M08-SO run on Bi2S2Se in #160 finished: computed band gap = 2.8 eV
HSE12s run on Au3GeBi2 in I4/mmm finished: computed band gap = 0.0 eV
MACE-MPA-0 (machine-learned potential) run on Gd3ZrO in #115, -4.5% uniaxial strain along [001], other dimensions held finished: highest zone-centre vibration of the computed cell = 421.0 cm⁻¹, energy relative to the unstrained cell = 23.06 meV/atom, uniaxial stress, positive in tension = -7.477 GPa
DFT-PBEsol run on SrSnSe2 in R-3m finished: elastic Debye temperature = 247.2 K
DFT-HSE06 run on NiAuSn2 in P-3m1 (remark: without LO-TO splitting) finished: top optical phonon = 219 cm-1
DFT (LDA) run on V2CdCl6 in #12 (remark: not the ground state; doubtful: it includes the strain energy of another functional's geometry) finished: energy of formation = -1.2 eV/atom
MN12-L run on L12 Pt3Ag, -1% uniaxial strain along [110] finished: computed band gap = 0.0 eV
DFT-r2SCAN run on Cs2SrPb2Se2S2 in #12 finished: lowest optical phonon at the zone centre (negative if imaginary) = 25.74 cm⁻¹, mean electronic relative permittivity = 5.136, long-wavelength refractive index (mean over directions) = 2.266